DFT results

Ba2Sr2CaTi5O15 in Pm
functional: DD-r2SCANH with spin-orbit coupling
calculated band gap: 3.91 eV

Ag2InGaTe2Se2 in C2
functional: HSE06 hybrid DFT
calculated band gap: 1.15 eV

CaV₂O₆ (calcium metavanadate) in C2/m, monoclinic
functional: HSE06 hybrid DFT
calculated band gap: 4.12 eV

Bi₃Te₂Se in P3̄m1, trigonal
functional: r2SCAN meta-GGA
calculated band gap: 0.00 eV

Li₄TiO₄ (lithium orthotitanate) in Cmcm, orthorhombic
functional: HSE06 hybrid DFT
calculated band gap: 6.47 eV

Ca2La2O5 in Cmce
functional: HSE06 hybrid DFT
calculated band gap: 4.98 eV

clinopyroxene SrCoGe₂O₆
functional: r2SCAN+U
calculated band gap: 2.77 eV

pyrochlore Y2Ti2O7 in Fd-3m
functional: HSE06 hybrid DFT
calculated band gap: 4.55 eV

Ti₂GeH in P6₃/mmc, hexagonal
functional: r2SCAN meta-GGA
calculated band gap: 0.00 eV

Al₂CS in R3̄m, rhombohedral
functional: HSE06 hybrid DFT
calculated band gap: 2.31 eV

GaNbO₄ (gallium niobate) in I4₁md, tetragonal
functional: r2SCAN+U
calculated band gap: 2.38 eV

chalcopyrite copper gallium telluride
functional: DD-RSH-CAM with spin-orbit coupling
calculated band gap: 1.41 eV
experimental value: band gap = 1.18 eV (chalcopyrite)

LuAsO4 in I41/amd, start: r²SCAN
functional: GW (G0W0@r2SCAN)
calculated band gap: 7.05 eV

magnesium gallium tin nitride (MgGa₂SnN₄) in Pc, monoclinic
functional: DD-r2SCANH with spin-orbit coupling
calculated band gap: 2.99 eV

La₅Si₃N₉ in Cmce, orthorhombic
functional: HSE06 hybrid DFT
calculated band gap: 2.92 eV

BaZnOTe in P6₃mc, hexagonal
functional: evGW0
calculated band gap: 3.59 eV

ZnSe (zinc selenide)
functional: TASK
calculated band gap: 2.80 eV
experimental value: band gap = 2.8 eV (bulk)

Li12Mg6Al in R-3
functional: r2SCAN+rVV10
calculated band gap: 0.00 eV

strontium tin oxide (Sr₆SnO₈) in Fm3̄m, cubic
functional: HSE06 hybrid DFT
calculated band gap: 3.98 eV

BiScO4 in I41md
functional: HSE06 hybrid DFT
calculated band gap: 1.52 eV

calcium scandium selenide (CaSc₂Se₄) in Fd3̄m, cubic
functional: DD-r2SCANH with spin-orbit coupling
calculated band gap: 2.88 eV

Bi2TiO5 in Cmc21
functional: PBE0
calculated band gap: 4.59 eV

Cd4Te3Se in P-43m
functional: DD-r2SCANH with spin-orbit coupling
calculated band gap: 1.49 eV

tetragonal germanium dioxide
functional: r2SCANh
calculated band gap: 3.66 eV
experimental value: band gap = 4.68 eV (rutile)

Ag₂HgSiS₄ in I4̄2m, tetragonal
functional: HSE06 hybrid DFT
calculated band gap: 1.58 eV

erbium yttrium aluminum oxide (ErYAl₂O₆) in Pmc2₁, orthorhombic
functional: DD-RSH-CAM
remark: 4f levels left out
calculated band gap: 9.02 eV

RbDy2Cl7 in Pnma
functional: HSE06 hybrid DFT
remark: 4f levels left out
calculated band gap: 5.82 eV

Tb₂SeS₂ in Pnma, orthorhombic
functional: HSEsol
remark: 4f levels left out
calculated band gap: 1.02 eV

CaLaMgSbO₆ in Pc, monoclinic
functional: r2SCANh
calculated band gap: 5.61 eV

TiTa intermetallic in P2₁/m, monoclinic
functional: r2SCAN meta-GGA
calculated band gap: 0.00 eV

Sr₂Fe₃O₃Se₂ in Pbam, orthorhombic
functional: HSE06 hybrid DFT
calculated band gap: 3.22 eV

barium strontium vanadium nitride (BaSrV₄N₈) in P3̄1m, trigonal
functional: r2SCAN meta-GGA
calculated band gap: 1.60 eV